First-principles data

crystal, symmetry, system, functional, remark, highest optical phonon frequency at Γ [cm⁻¹]
Cu2SrS2, No. 139, -, PET-OMAD-S (machine-learned potential), without LO-TO splitting, 304
C5H5N3O, P-1, at 6 GPa, MACE-MPA-0+D3(BJ) (machine-learned potential), without LO-TO splitting, 3523